Formula  Symmetry  Case  experiment  Method  Remark  Result
Cu5Mg  R32  -  -  HSE06  -  volume per atom 13.0 Å^3/atom
ε-Ti2N  -  uniaxial [110] strain of +1.5%, laterally clamped  -  r²SCAN  -  average DOS within approximately ±0.2 eV of the Fermi level 0.465 states/eV per atom; elastic strain energy 3.562 meV/atom; uniaxial stress (tension positive) 5.979 GPa
zinc-blende BP  F-43m  -2% isotropic strain within the (110) plane  unstrained BP (zincblende, F-43m): band gap 2.1 eV (300 K)  BLYP  -  calculated band gap Eg 1.28 eV
orthorhombic KHO  Cmc2_1  -  -  r²SCAN  without LO-TO splitting  highest-frequency Γ mode without LO–TO splitting 3579 cm-1
orthorhombic InAlB2Sb2P2  Pmm2  -  -  r2SCAN+SOC  -  formation energy per atom 0.11 eV/atom
monoclinic POFCl2  P2_1/c  at 2 gigapascals  -  HSE06+D3(BJ)  -  wavenumber of the lowest-lying optical phonon at the Brillouin zone centre (negative if imaginary) 30.75 cm-1
CaAg2Te2  P-3m1  -  -  LDA  -  volume per atom 25.3 Å^3/atom
ScTiPtGa  P4mm  -  -  MACE-MPA-0 (machine-learned potential)  -  elastic stiffness coefficient c44 60.05 GPa; ν_VRH 0.336; polycrystalline P-wave velocity 4.329 km s⁻¹; transverse sound velocity vt of the polycrystalline aggregate 2.153 km s⁻¹; Debye temperature (elastic) 279.4 K